| formula | symmetry | theory | remark | electron effective mass m* [m0] |
|---|---|---|---|---|
| Sr2GaNbO6 | I4/m, #87 | DFT-PBEsol | doubtful | 1.57 |
| W2MoS5Te | Cm, #8 | HSE06+D3(BJ) | doubtful | 0.63 |
| LaRhTe | F-43m | DFT (r2SCAN) | - | 0.37 |
| Sr2Al2Si2P5N | P1, #1 | DFT (r2SCAN) | - | 0.54 |
| LiScPtSi | F-43m, #216 | LDA (VWN) | doubtful | 0.86 |
| CaMgSF2 | P4mm, #99 | AM05 | - | 0.41 |
| ordered InAl0.5Ga0.5BN3 | P1, #1 | DFT-PBEsol | - | 0.34 |
| Ga2GeTe | I-42d, #122 | GLLB-SC | - | 0.03 |
| AgAsO3 | C2/m, #12 | mBJ | - | 0.39 |
| In2Ga3AlP6 | P3m1, #156 | DFT (r2SCAN) | - | 0.19 |
| ordered In0.6Al0.4P0.6As0.4 | R3m, #160 | DFT-PBEsol | - | 0.07 |
| CsRbBi2F8 | C2 | DFT-PBEsol | doubtful | 1.24 |
| BaSrPb2Br8 | P-1 | r2SCAN+rVV10+SOC | doubtful | 0.72 |
| KSbTe2 | R3m, #160 | DFT (r2SCAN) | - | 0.16 |
| MgHgS2 | R-3m | MGGAC | - | 0.46 |
| BaGaNbO5 | C2/c, #15 | r2SCAN+D3(BJ) | - | 1.04 |